RbLiLa<sub>2</sub>Te<sub>4</sub> in Cmcm, #63 by r2SCAN+rVV10 -> average QTAIM atomic volume of Rb 29.8 Å3, average QTAIM atomic volume of Li 3.9 Å3, average QTAIM atomic volume of La 23.9 Å3, average QTAIM atomic volume of Te 52.3 Å3
Ca<sub>5</sub>Cu<sub>2</sub>Cd in I4/mcm, #140 by r²SCAN -> resistivity–mean free path product along the worst axis 26.1 ×10⁻¹⁶ Ω m²